Calculated properties

* RuO3(OH) adsorbed at the Ru/Si-terminated (110) face of CsCl-type RuSi: rev-vdW-DF2 (remark: this method missed its lab check) formation energy E_f with respect to solid ruthenium and gaseous H2O and H2 0.99 eV
* the gas-phase reaction CF3C(O)CCOH → CF3C(O)CCO + H: CCSD(T)//PBE0-D3(BJ) (remark: not checked against measurements) 298 K enthalpy of reaction 303.8 kJ/mol